When O1-NiO2 (P-3m1) is calculated with SCAN+rVV10, the computed width of the largest electronic gap close to EF is 1.420 eV and the computed gap between the highest occupied and lowest unoccupied levels is 1.420 eV.

We ran EAM (force field) on Au4Ag3 (Immm) and found that its volume per atom is 16.8 Å³/atom.

When PrRuGe (P4/nmm) is calculated with HSE03, the net magnetization is 0.79 Bohr magnetons per atom.

We ran hybrid DFT (HSE06) on Ba3SrZn8Al2Sn6 (Fmm2) and found that its ΔH_mix relative to Ba2Zn4AlSn3 (P-4m2) and Sr2Zn4AlSn3 (P-4m2) is 1.898 meV atom⁻¹.